## AlRu4Hf3 (space group #47)
OFR2 results
formation energy: -0.79 eV per atom